{"compound": "Ag2 In2 S1 Se1 Te2", "space_group": "#1", "method": "SevenNet-0 (machine-learned potential)", "E_f [eV per atom]": -0.4}
{"compound": "Al1 Hf1 In1 Ta1", "space_group": "#99", "method": "PET-OMat-S (machine-learned potential)", "E_f [eV per atom]": -0.1}
{"compound": "Se4 Sn1 Zn2", "space_group": "#82", "method": "WC", "E_f [eV per atom]": -0.5}
{"compound": "Ca2 La1 Ru1 Sr1", "space_group": "#123", "method": "vdW-DF", "E_f [eV per atom]": -0.1}
{"compound": "As1 Ca4 O1 Sb1", "space_group": "#107", "method": "PBEsol", "E_f [eV per atom]": -1.7}
{"compound": "As1 Hf1 Ni1", "space_group": "#194", "method": "HSE06", "E_f [eV per atom]": -0.9}
{"compound": "Be1 Se4 Zn3", "space_group": "#160", "method": "PET-OMat-S (machine-learned potential)", "E_f [eV per atom]": -0.7}
{"compound": "Pd5Al", "space_group": "C2/m", "method": "LAK", "remark": "doubtful: it includes the strain energy of another functional's geometry", "E_f [eV per atom]": -0.3}